Computed values

intermetallic Fe6Ga2Al in No. 12; r2SCAN+DMFT at 600 K with a fixed double counting, paramagnetic, with an assumed rate for phonons; DMFT resistivity in the paramagnetic state at 600 K 141 μΩ cm